First-principles data

## Bi₂OSe₂ (Cmc2₁)
r2SCAN with spin–orbit coupling results
remark: The undoped crystal's own electrons and holes change the coefficient by 10 μV/K or more up to 10¹⁸ per cm³ at 600 K and up to 10¹⁹ at 900 K, and the second set's often at heavier doping and lower temperature too. Those values, of which some even have their sign reversed, hang on the gap, and on giving electrons and holes the same relaxation time. r2SCAN usually makes a gap too narrow. HSE06 gives these bands a gap of 0.79 eV
intrinsic σ/τ at 300 K: 1e-05 ×10¹⁸ per Ω m s
intrinsic σ/τ at 600 K: 0.010 ×10¹⁸ per Ω m s
intrinsic σ/τ at 900 K: 0.13 ×10¹⁸ per Ω m s

## Ca2ZnP2 (Cmc21)
r2SCAN results
maximum longitudinal piezoelectric stress coefficient: 0.84 C/m²
effective d_33 along the optimum direction: 17.9 pC/N
largest shear piezoelectric strain coefficient: 26.6 pC/N
unsigned hydrostatic piezo coefficient d_h: 4.0 pC/N
longitudinal g_max: 108 mV m/N
max. coupling kt²: 6.0 %

## Ba₂GaGeN (P2₁/m)
HSE06 with spin–orbit coupling results
Seebeck coefficient along the maximum-conductivity direction at zero doping and T = 300 K: 490 uV/K
Seebeck coefficient along the maximum-conductivity direction at zero doping and T = 600 K: 287 uV/K
Seebeck coefficient along the maximum-conductivity direction at zero doping and T = 900 K: 211 uV/K
intrinsic thermopower along the second most conductive direction at 300 K: -391 uV/K
intrinsic thermopower along the second most conductive direction at 600 K: -268 uV/K
intrinsic thermopower along the second most conductive direction at 900 K: -231 uV/K

## NbO₂F (Cc)
r2SCAN results
remark: without LO-TO splitting
highest phonon wavenumber at q = 0 (without LO–TO splitting): 1001 cm-1